DFT results

Q: What does r²SCAN+rVV10 give for KLaMnTe3 (Cmcm)?
A: The Mn spin moment magnitude (with SOC) is 4.28 μB.

Q: What does r²SCAN+U give for In2CrWO8 (Cmmm)?
A: The Cr spin moment magnitude (with SOC) is 1.77 μB.